Formula	Case	Theory	Remark	log₁₀ of the equilibrium fractional surface coverage of the undissociated molecule at 400 °C, reactions excluded
pristine Ru(0001)	TiBr4 adsorbed on a full inhibitor layer of (dimethylamino)trimethylsilane (bound by SiMe3(NMe2) → SiC5H14N* + ½ H2; 1.9 per nm²), less one molecule per cell,, supercell area 1.57 nm², p_gas = 10 Pa	transition-state theory on optB88-vdW//r²SCAN+rVV10	not checked against measurements; with estimated vibrations	0.0